Calculated properties

DFT (r2SCAN) gives the (100) surface of Sm2Cr2C3 (C2/m) (top layer Sm, then Cr and, on the other side, top layer C, then Sm) a mean E_surf of 1.93 J m⁻² and a mean direction-averaged surface stress (tensile positive) of 1.0 N/m.
r²SCAN with HSE06 band edges predicts that hydrogen at an interstitial site in BeSnP2 (I-42d) has a (+/-) transition level above the valence band of 1.16 eV and a (+/-) transition level below the conduction band of 0.49 eV.
PBE0 predicts that Ga on Si's site next to Mg on Si's site in alpha-quartz SiO2 (P3221) (remark: Ga_Si–Mg_Si(-3) may not be converged) has a pairing energy (energy cost of separating the pair) for (Ga(Si)–Mg(Si))′′′ from Ga(Si)′ + Mg(Si)′′ of -2.12 eV.
r²SCAN+rVV10 gives the (10-11) surface of BaPdTe (P63/mmc) (top layer a half layer of Ba, then Pd, from the bulk band edges) an EA of 2.03 eV.
hybrid DFT (HSE06) predicts that the (001) surface of MgZrNi2Bi2 (I-42d) (ending in half a plane of Ni over MgZrBi2, from the bulk band edges) has an EA of 3.39 eV.
r²SCAN+rVV10 gives a self-trapped hole in wurtzite InSb (P63mc) (remark: no self-trapped carrier was found) a polaron binding energy of 0.00 eV.
DFT (r2SCAN) predicts that the (101) surface of stannite-type copper zinc germanium selenide (top layer a half layer of Zn, then Se) has a directionally averaged tensile surface stress of -0.3 N/m.
r²SCAN with HSE06 band edges predicts that MgGa2SiN4 (I-42m) has a p-type pinning level above the valence band edge of 1.71 eV and an n-type Fermi-level limit below the conduction band edge of 0.39 eV.